DFT results

crystal  system  theory  remark  result
gas-phase dissociation Ni(MeCp)H⁻ → NiH⁻ + MeCp  -  ωB97M-V//ωB97X-D3(BJ)  not checked against measurements; the double hybrid and the other functionals disagree; a ground state's spin is unsure  D(0 K) 3.52 eV
reactant complex of the gas-phase ligand exchange Si(CH3)3(N(CH3)2) + BH3 → SiH(CH3)3 + BH2N(CH3)2  S = 0  PBE0-D3(BJ)//ωB97X-D3(BJ)  not checked against measurements  enthalpy relative to the separated reactants at 298 K -146.9 kJ/mol